We ran ωB97M-V/SMD//B3LYP-D4 with no outer waters on the ligand substitution reaction [Ru(C₂H₃N₃)(H₂O)₅]³⁺ + C₂H₃N₃ → [Ru(C₂H₃N₃)₂(H₂O)₄]³⁺ + H₂O in water (ligand, in any protonation state: 1,2,4-triazole) (remark: this method missed its lab check; the method's mean absolute error on like measurements is 8.1 log units) and found that its log stability constant (log₁₀ K) at 25 °C is 8.3 and its standard Gibbs free energy of reaction at 25 °C is -47.5 kJ mol⁻¹.
We ran HSE06 on r2SCAN+rVV10 geometries on a substrate-free ZrO₂ film with a thickness of 4 cation layers, cut parallel to the (001) plane of the polar Pca21 crystal (polar axis [001], coverage of 2 H₂O per 27 Å² on each face, with 1 H⁺ per 27 Å² shifted from the positive face to the negative face) (remark: not checked against measurements; sensitive to the arrangement of H; the k-mesh can miss a band edge) and found that its bulk-based EA of the positively polarized surface is 1.36 eV and its electron affinity χ of the negatively poled surface, referenced to the bulk conduction band minimum is 0.89 eV.
When the gas-phase dissociation SiCl3(OSiMe3)⁺ → SiCl3 + OSiMe3⁺ (rearranged) is calculated with ωB97M-V//ωB97X-D3(BJ) (remark: not checked against measurements), the ΔE_diss(0 K) is 2.26 eV.
When gaseous IrCp(C2H4)(CO) (name: carbonyl(cyclopentadienyl)(ethylene)iridium) is calculated with B2GP-PLYP-D3(BJ)//ωB97X-D3(BJ) (remark: not checked against measurements; the ion is at best metastable; a dipole-bound anion wouldn't show in this basis), the adiabatic electron affinity Eea is -0.45 eV.
When Mo(CO)6 adsorbed on a full inhibitor layer of 2,2,6,6-tetramethyl-3,5-heptanedione (enol) (bound by Hthd → C11H19O2* + ½ H2; 1.3 per nm²), less one molecule per cell, on bare tungsten(110) (surface cell area 1.48 nm²) is calculated with optB88-vdW//r2SCAN+rVV10 (remark: not checked against measurements; the adsorbed molecule has taken so much charge that it has all but reacted), the non-dissociative adsorption energy (negative if bound) is -4.77 eV.
We ran r2SCAN ΔSCF on r2SCAN+rVV10 geometries on a C atom (bonded to 2 O and C) of intact adsorbed acetic acid on amorphous HfO2 with 6.7 OH per nm² (coverage 0.84 per nm²) (remark: not checked against measurements; one small patch, and a learned potential made the glass; less sure, as electrons probably drifted into a level that the hole pulls down) and found that its C 1s binding energy shift relative to C bonded to 2 O and C in gas-phase AcOH is -1.38 eV and its final-state contribution to the C 1s core-level shift relative to C bonded to 2 O and C in gas-phase AcOH is -2.04 eV.
When a Ga atom (bonded to 4 O; 3.26 Å from the defect) at an O vacancy holding one H (charge +1; as H on metal; the missing O was bonded to 1 In and 3 Zn; nearest metals Zn at 1.8 Å, Zn at 2.0 Å, In at 2.2 Å, Zn at 2.6 Å and Ga at 3.3 Å) in amorphous InGaZnO4 is calculated with r2SCAN meta-GGA (remark: not checked against measurements; a learned potential made the glass; without the cell's charged background, about 0.2 eV higher per unit of positive charge; with the core hole its sign may differ), the initial-state Ga 1s binding energy relative to the average for gallium in the defect-free film is -0.21 eV and the change in the atom's initial-state Ga 1s binding energy on introducing the defect is 0.14 eV.
When sulfur at the oxygen position paired with carbon at the silicon position in quartz (SiO₂) [P3₂21, No. 154] (charge 0, atom: Si with 3 O at 1.61 to 1.62 Å and 1 S at 2.09 Å, 2.1 Å from the defect) is calculated with r2SCAN ΔSCF (remark: such values missed their lab check; the frozen core may make Si's shifts 10 to 20% too large), the Si 2p binding energy shift with respect to the pristine bulk is -0.38 eV, the initial-state contribution to the Si 2p core-level shift relative to the perfect crystal is 0.07 eV and the screening contribution to the Si 2p binding-energy shift with respect to the pristine crystal is -0.45 eV.
When Ca-doped tetragonal (P42/nmc) ZrO₂ with Ca on 3.12% of cation sites and compensating vacancies on 1.56% of O sites (film constrained in plane to the (111) net of the polar phase, biaxially strained by +3%, own lowest-energy orientation, alloy modeled by one Zr₃₁CaO₆₃ SQS) is calculated with DFT-LDA (remark: the same calculation in r2SCAN+rVV10 missed its lab check; the tetragonal cell is distorted, and is tetragonal only on average; linear only in small fields), the mean static relative permittivity at constant strain is 34.3, the strain-clamped static relative permittivity normal to the film, c axis at about 55° to the normal is 25.9, the minimum principal value of the static relative permittivity tensor at fixed strain is 21.6, the middle principal static relative permittivity at fixed strain is 34.8 and the ε_max^S (static, largest principal value) is 46.5.
When the gas-phase dissociative electron attachment e⁻ + YCl3(OH2) → YCl2(OH2)⁻ (as loosely held pieces) + Cl is calculated with B2GP-PLYP-D3(BJ)//ωB97X-D3(BJ) (remark: not checked against measurements), the thermochemical threshold at 0 K is 4.63 eV.
When polar orthorhombic (Pca2_1) ZrO₂, Gd on 12.5% of cation sites, Ti on 6.25% of cation sites, compensating O vacancies on 3.12% of O sites (zero pressure, single Zr₂₆Gd₄Ti₂O₆₂ SQS realization, uniform (no nucleation or domain walls) switching via Pbcm with through-plane O displacement past the cations) is calculated with r2SCAN+rVV10 (remark: this method missed its lab check; the polar phase is strongly distorted; real films switch at far lower fields), the forward intrinsic coercive field (maximum-slope estimate from the switching path) is 15.0 MV/cm and the Ec,int from the path's maximum slope, backward direction is 21.2 MV/cm.
We ran HSE06 hybrid DFT on an aluminum-site vacancy in corundum (Al₂O₃) (charge +3, spin 2, about C1 symmetry, nucleus: O with 4 Al at 1.88 to 2.03 Å, 2.47 Å from the atom with the most spin) (remark: a lower, rearranged state exists; the state is in doubt; the ground state is unsure) and found that its ¹⁷O isotropic hyperfine coupling constant is -5.88 MHz, its oxygen-17 anisotropic hyperfine constant b, defined by A∥ = a + 2b is -7.13 MHz, its ¹⁷O quadrupolar coupling constant CQ is -1.27 MHz, its η is 0.73, its net spin within the atom's Voronoi cell is 0.164 electrons and its s-orbital spin population in the atom's PAW sphere is 0.004 electrons.
We ran harmonic transition-state theory on rev-vdW-DF2 on the reaction AlH(dmap)* → AlH* + dmap* on Cu(111) (dmap: 1-dimethylamino-2-propoxide) (remark: this method missed its lab check on barriers; the saddle has no imaginary mode on a rigid slab; DFT didn't follow the whole path) and found that its 200 °C forward rate constant, log10(k/s⁻¹) is -5.3, its 300 °C forward rate constant, log10(k/s⁻¹) is -2.1, its 400 °C forward rate constant, log10(k/s⁻¹) is 0.1 and its log10(k_rev/s⁻¹) at 300 °C, per site at unit coverages is 9.8.
When yttrium at the gallium position in zinc blende GaAs [F4̄3m, No. 216] (neutral defects at 1e20 cm⁻³) is calculated with PBEsol (partly with r2SCAN force constants) + T-matrix and Boltzmann transport (remark: the same calculation in r2SCAN missed its lab check; from a small supercell, whose images affect the defect strongly), the lattice thermal conductivity reduction at 300 K is 51 % and the excess thermal resistivity at 300 K is 29 m K/kW.
We ran ωB97X-D3(BJ) on gaseous Nb(CH3)I4 and found that its molecular dipole moment is 0.68 D.
We ran RPBE//rev-vdW-DF2 on C2H5 adsorbed on Ru(10-15) (remark: the same calculation in rev-vdW-DF2 missed its lab check) and found that its formation energy referenced to gas-phase CH₄ and H₂ is 1.29 eV.
We ran HSE06 on r2SCAN geometries on an O atom (neighbours Ga at 1.87 Å (which has 3 O), Zn at 2.00 Å (4 O), Zn at 2.04 Å (4 O), Zn at 2.36 Å (4 O); 2.7 Å from the defect) at an O vacancy holding one H (charge 0; as H on metal; the missing O was bonded to 1 Ga and 2 Zn; nearest metals Zn at 1.8 Å, Zn at 2.1 Å, Zn at 2.7 Å, Zn at 2.8 Å and Ga at 2.8 Å) in amorphous Ga-Zn oxide (Ga:Zn = 1:5) (remark: not checked against measurements; a learned potential made the glass; the structure isn't a minimum in HSE06; this form is never the stable one in HSE06) and found that its ¹⁷O isotropic hyperfine coupling constant is -85.0 MHz, its principal ¹⁷O hyperfine coupling constant of smallest magnitude is -62.0 MHz, its ¹⁷O hyperfine tensor eigenvalue of second-largest magnitude is -63.0 MHz and its largest-magnitude principal component of the oxygen-17 hyperfine interaction is -131 MHz.
When the (112)[11̄0] symmetric tilt boundary of a θ-CuAl₂ bicrystal with carbon in interstitial boundary sites (solute coverage of 1.21 nm⁻²) is calculated with LAK + Landauer transport (remark: the same calculation in r2SCAN missed its lab check on pure metals' clean boundaries; may include another fault beside the boundary; a lower structure may exist; may not be converged), the change in specific resistance relative to the clean grain boundary is 0.212 fΩ m², the area-normalized resistance is 0.825 fΩ m², the mean electron reflection probability is 44.6 % and the area-normalised Landauer conductance, G/A is 0.5402 ×10¹⁵ S/m².
We ran HSE06-D3(BJ)//r2SCAN+rVV10 on the reaction Si-H* + AlMe2(OiPr) → Si-AlMe(OiPr)* + CH4 (ligand exchange on a hydrogen-ended surface) on dimerized Si(100)-(2×1), θ(H) = 1 ML, one H on every dimer atom (1.18 nm² supercell) (remark: not checked against measurements) and found that its activation barrier from the adsorbed state is 1.13 eV, its ΔE‡ measured from the infinitely separated reactants is 0.46 eV, its Ea,rev (from adsorbed products) is 1.65 eV and its Ea,overall incl. desorption (largest energy increase from any state to a later one) is 1.13 eV.
We ran r2SCAN on HSE06 geometries on aluminum at the titanium position in rutile TiO₂ (charge 0, spin 1/2, about C1 symmetry, nucleus: O with 2 Ti at 1.92 to 1.94 Å and 1 Al at 1.94 Å, 2.7 Å from the atom with the most spin) (remark: in a test radical the isotropic part was over 25% off the all-electron value) and found that its ¹⁷O isotropic hyperfine coupling constant is -6.78 MHz and its oxygen-17 anisotropic hyperfine constant b, defined by A∥ = a + 2b is -5.36 MHz.
When Mo(111) slab with a NO adsorbate layer (supercell area of 1.2 nm²) is calculated with rev-vdW-DF2 (remark: at best metastable in rev-vdW-DF2), the work function Φ at 6.7 nm⁻² is 5.39 eV and the average QTAIM (Bader) charge per adsorbate at 6.7 nm⁻² is -1.34 e.
We ran ωB97M-V/SMD//B3LYP-D4 on the aqueous cleavage of the Si-O bond of Si(CH3)3-OSiH3 (a cluster model of a low-k organosilicate) by water (helped by NH4⁺) (3 more waters included explicitly, 1 mol dm⁻³ etchant, proceeds directly with no adduct) (remark: this method missed its lab check) and found that its ΔG‡(25 °C, largest rise from reactants or any earlier minimum) is 120.0 kJ mol⁻¹, its log10 of the pseudo-first-order Eyring rate constant per bond in s⁻¹ at 25 °C and 1 mol/L etchant is -8.2 and its base-10 logarithm of the second-order rate constant per bond in L/(mol·s) from the Eyring equation at 25 °C and infinite dilution is -8.2.
When pseudomorphic Ta/Pd(100) (coverage of 1 monolayer) is calculated with r2SCAN+rVV10 (remark: the slab's magnetism may be an artefact), the work function, φ is 5.08 eV, the closest film–substrate contact to Pd, first film layer is 2.76 Å, the Bader charge per atom in the first layer is 0.51 e, the magnitude of the Hirshfeld spin population N↑ − N↓ per atom in the top layer is 0.03 μ_B and the d-band center (εd) of the topmost layer relative to EF is 0.71 eV.
When arsenic at the silicon position in 4H-SiC (Wyckoff site 2a, coordination number 4 with C ligands, mean distance 1.88 Å, each chemical potential equal to the energy per atom of the pure element) is calculated with rev-vdW-DF2 with HSE06 band edges (remark: not checked against measurements), the formation energy for EF in the middle of the band gap is 2.38 eV and the q minimizing the formation energy E_f(q) at EF = Eg/2 above the VBM is 1 e.
We ran HSE06 ΔSCF on r2SCAN geometries on an interstitial hydrogen atom in 2H-WSe₂ (2H polytype, at the measured lattice, charge +1, atom: Se with 3 W at 2.53 to 2.55 Å, 2.6 Å from the defect) (remark: such values missed their lab check, which had only other elements) and found that its Se 3d binding energy shift with respect to the pristine bulk is 0.47 eV.
We ran r2SCAN-D4//ωB97X-D3(BJ) on gaseous Mo(NtBu)2Br⁻ (singlet, anion of: bromobis(tert-butylimido)molybdenum) and found that its electronic energy of the triplet state with respect to the singlet state is 0.13 eV.
When copper on a titanium site at an I2-type (0001) stacking fault in Ti [P6₃/mmc, No. 194] is calculated with RPBE on r2SCAN geometries (remark: not checked against measurements), the ΔE_seg (site adjacent to the fault plane, nearest position, negative = segregation favored) is -0.121 eV and the ΔE_seg (most favorable site near the fault, negative = segregation favored) is -0.129 eV.
We ran a mean-field microkinetic model on r2SCAN+rVV10//rev-vdW-DF2 (worse than guessing on published processes) on thermal ALD of CoSi on Co/Si-terminated CoSi(100) from CoH(PF3)4, then SiH3Cl (doses: 10 Pa for 2 s then 100 Pa for 10 s, with 5 s purges) (remark: this model missed its lab check; growth from the precursor alone may be false; the slab's lower magnetic state isn't used; no growth of CoSi, with solid CoCl2 favoured; that may be false, as this functional puts deposition too far uphill) and found that its net number of Co atoms deposited per unit area per cycle at 100 °C is 0.00 atoms/nm² and its net number of Si atoms deposited per unit area per cycle at 100 °C is 0.00 atoms/nm².
We ran HSE06 ΔSCF on an N atom (bonded to 1 H at 1.01 Å and 2 Si at 1.71 to 1.75 Å; 5.1 Å from the defect's centre; 2.9 Å into the amorphous Si3N4 from the interface) at an N vacancy (charge -1; 5.8 Å into the amorphous Si3N4 from the interface) in a stack of SiO2 on Si3N4 (remark: atoms' shifts narrowly missed their lab check; one small model of the interface) and found that its change in the same atom's N 1s binding energy on introducing the defect is -0.17 eV.
We ran CCSD(T)//PBE0-D3(BJ) on the gas-phase reaction Si(iBu)Cl3 → SiCl3 + iBu and found that its bond dissociation energy at 298 K (as an enthalpy) is 382.0 kJ mol⁻¹.
When an O atom (bonded to 2 In and 3 Zn; 3.76 Å from the defect) at interstitial H (charge +1; as a hydroxyl; nearest metals Zn at 2.4 Å, Zn at 2.5 Å, Zn at 2.5 Å, Zn at 2.6 Å and Zn at 2.7 Å) in amorphous In-Zn oxide (In:Zn = 1:5) is calculated with LAK on r2SCAN geometries (remark: such values missed their lab check; a learned potential made the glass; includes a lasting rearrangement of the glass), the nuclear quadrupole coupling constant C_Q of ¹⁷O is -1.46 MHz.
When Mo2N [I41/amd] is calculated with r2SCAN meta-GGA (remark: not checked against measurements; the phonons aren't converged; the lattice has imaginary phonons at 295 K in one or more functionals), the product of bulk resistivity and electron mean free path for current along a, with constant mean free path is 7.88 ×10⁻¹⁶ Ω m², the ρ₀λ product along c (constant mean free path approximation) is 8.84 ×10⁻¹⁶ Ω m² and the ρλ averaged over directions at constant λ is 8.17 ×10⁻¹⁶ Ω m².